Simulation summary

r²SCAN0 gives monoclinic CaGa4O7 [C2/c, no. 15] a static εr of 9.2.
r²SCANh predicts that inverse spinel dizinc stannate [Imma, no. 74] has a static εr of 10.5.
r²SCAN predicts that trigonal Ca4O9Ta2 [P-3c1, no. 165] has a static εr of 12.5. In experiments on Ca4O9Ta2 (phase not stated), the static permittivity is 22 (ceramic, microwave frequency).
r²SCAN+U, with HSE06's ε∞ predicts that triclinic Cs2Fe2Mo6O24Zr [P-1, no. 2] has a static εr of 10.3.
r²SCAN gives In2Si2O7 [P21/c] a static εr of 8.8.
r²SCAN+rVV10 gives orthorhombic silicon monotelluride [Cmc2_1, no. 36] a static εr of 13.0.
r²SCAN+rVV10 predicts that inverse spinel magnesium indate [Imma, no. 74] has a static εr of 10.0.
r²SCAN gives monoclinic Li11Sb5Ti [Cm, no. 8] a static εr of 17.1.
HSE gives orthorhombic barium yttrium oxide [Pnma, no. 62] a static εr of 18.1.
r²SCAN+U, with HSE06's ε∞ predicts that monoclinic O12V5 [P2_1/c, no. 14] has a static εr of 31.0.
r²SCAN+rVV10 predicts that tetragonal diindium trisulfide [I4_1md, no. 109] has a static εr of 7.4. Experiment gives In2S3 (I41/amd) a static permittivity of 13.5.
HSE gives hexagonal barium gallate [P6_3, no. 173] a static εr of 11.2.
r²SCANh gives orthorhombic calcium gallium sulfide [Fddd, no. 70] a static εr of 10.0. Experiment gives it a static permittivity of 15 (orthorhombic).
r²SCAN predicts that scheelite-type barium tungsten oxide [I4_1/a, no. 88] has a static εr of 8.7. When it is measured, the static permittivity is 8.2 (ceramic, microwave frequency, sintered).
HSE predicts that SrCu2O2 [I41/amd] has a static εr of 14.0.
r²SCANh gives α-trizinc divanadate a static εr of 13.0.
r²SCANh predicts that LuGaO3 [P63cm] has a static εr of 11.8.
B3LYP predicts that trigonal O6SnZr2 [P-31m, no. 162] has a static εr of 24.5.
r²SCANh predicts that YTiSbO6 [P312] has a static εr of 19.0.
PBE0 predicts that Na3Sr2SbO6 [Fddd] has a static εr of 10.7.
PBE0 gives triclinic ordered SrHf0.75Ti0.25O3 [P-1, no. 2] a static εr of 73.3.
HSE predicts that monoclinic MoO6Y2 has a static εr of 17.4.
r²SCAN, with PBEsol+U's ε∞ predicts that tetragonal Mg3MnTe4 [P-4m2, no. 115] has a static εr of 8.1.
r²SCANh gives monoclinic O6Si2Zr [C2/c, no. 15] a static εr of 7.2.
r²SCANh gives orthorhombic Al2O5Sn [Cmcm, no. 63] a static εr of 15.9.
r²SCAN predicts that Na3WN3 [Cc] has a static εr of 9.4.
r²SCAN, with HSE06's ε∞ gives orthorhombic Ca3NbO6 [Cmc2_1, no. 36] a static εr of 11.7.
r²SCANh predicts that cubic ordered AlSb0.125As0.875 [F-43m, no. 216] has a static εr of 10.1.
r²SCANh predicts that monoclinic O11P2Te3 [P2_1/c, no. 14] has a static εr of 14.6.
r²SCAN0 gives Sc3Al5O12 [Ia-3d] a static εr of 14.9.
r²SCAN predicts that cubic hafnium oxysulfide [P2_13, no. 198] has a static εr of 15.4.
r²SCAN predicts that tetragonal CuGaSe4Sn [I-4, no. 82] has a static εr of 11.6.